First-principles data

1. Mo(110) with half a monolayer of O adsorbed at three-fold hollows in a (2×1) pattern, O atom (in C4H10AlO; bonded to C and Al, and to Mo of the surface) of reacted AlMe2(OiPr) (split into C4H10AlO (on Mo and O) and CH3 (on Mo)), adsorption density 0.89 nm⁻²: r²SCAN ΔSCF on r²SCAN+rVV10 geometries (remark: its lab check passed, but had no case like this; other products may be lower) O 1s core-level binding energy (CLBE, Fermi-level reference, aligned to one measured peak) 531.70 eV
2. hydroxyl-covered monoclinic HfO2(-111) with OH densities of 2.3 nm⁻² (terminal) and 2.3 nm⁻² (bridging), surface O atom (bonded to Hf, and to Hf of the adsorbate; accepting an H bond from O; level with the adsorbate-free surface's top heavy atom) beside the adsorbed product of the step O-H* + Hf(OtBu)4 → O-Hf(OtBu)3* + tBuOH, adsorption density 0.76 nm⁻²: PBEsol ΔSCF on r²SCAN+rVV10 geometries (remark: its lab check passed, but had no case like this; the product may have lower forms) O 1s BE (vs. E_vac of the adsorbate-free surface, one-point calibration to experiment) 535.03 eV, O 1s BE shift from the substrate signal -0.32 eV
3. OH-terminated amorphous InGaZnO4 (6.9 OH nm⁻²), surface O atom (bonded to Zn and Ga, and to C of the adsorbate; 0.5 Å below the adsorbate-free surface's top heavy atom) beside intact adsorbed C2H4, adsorption density 0.86 nm⁻²: r²SCAN ΔSCF on r²SCAN+rVV10 geometries (remark: its lab check passed, but had no case like this; one small patch, and a learned potential made the glass; the surface is metastable, as it has a lower form; a bond of the surface opens) O 1s BE (vs. E_vac of the adsorbate-free surface, one-point calibration to experiment) 536.28 eV, O 1s BE shift from the substrate signal 1.73 eV, O 1s initial-state shift vs. the substrate line 0.81 eV, core-hole screening contribution to the O 1s BE shift relative to the substrate signal 0.92 eV
4. hydroxylated α-Al2O3(0001), with 15.3 bridging OH per nm², surface O atom (bonded to 2 Al, and to Mo of the adsorbate; level with the adsorbate-free surface's top heavy atom) beside the adsorbed product of the step O-H* + MoOCl4 → O-MoOCl3* + HCl, coverage 0.73 per nm²: HSE06 ΔSCF on r²SCAN+rVV10 geometries (remark: its lab check passed, but had no case like this; the product may have lower forms) O 1s BE (vs. E_vac of the adsorbate-free surface, one-point calibration to experiment) 534.67 eV, O 1s BE shift from the substrate signal 0.51 eV
5. amorphous SiO2 with 2.1 OSiMe3 and 2.1 OH per nm², O atom (in O4Ru; bonded to Ru, and to C of the surface) of reacted RuO4 (turned into CH3O4Ru (with CH3 from the slab, on Si)), adsorption density 0.69 nm⁻²: HSE06 ΔSCF on r²SCAN+rVV10 geometries (remark: its lab check passed, but had no case like this; one small patch, and a learned potential made the glass; the surface is metastable, as it has a lower form; other products may be lower) O 1s BE (vs. E_vac of the adsorbate-free surface, one-point calibration to experiment) 536.98 eV, O 1s BE shift from the substrate signal -0.56 eV
6. Ir(111), with a quarter layer of O in fcc hollows (2×2), surface O atom (bonded to H, and to B of the adsorbate; 1.6 Å above the adsorbate-free surface's top heavy atom) beside reacted BH3 (split into B (on Ir and O), 2 × H (on Ir) and OH (with O from the slab, with no bond to the surface)), coverage 0.98 per nm²: RPBE ΔSCF on r²SCAN+rVV10 geometries (remark: its lab check passed, but had no case like this; other products may be lower) O 1s core-level binding energy (CLBE, Fermi-level reference, aligned to one measured peak) 531.92 eV
7. pristine Rh(111), O atom (in MoO2; bonded to Mo, and to Rh of the surface) of the adsorbed product of the step MoO2Cl* → MoO2* + Cl* (earlier: MoO2Cl2 dissociates at its bond to Cl), adsorption density 1.01 nm⁻²: r²SCAN ΔSCF on r²SCAN+rVV10 geometries (remark: its lab check passed, but had no case like this; the product may have lower forms) O 1s core-level binding energy (CLBE, Fermi-level reference, aligned to one measured peak) 529.39 eV
8. (0001) face of ruthenium with 25% of its hcp hollows filled by oxygen in a 2×2 superstructure, surface O atom (bonded to 3 Ru, and to Hf of the adsorbate; 0.1 Å above the adsorbate-free surface's top heavy atom) beside intact adsorbed HfF4, adsorption density 0.99 nm⁻²: RPBE ΔSCF on r²SCAN+rVV10 geometries (remark: its lab check passed, but had no case like this) O 1s core-level binding energy (CLBE, Fermi-level reference, aligned to one measured peak) 530.56 eV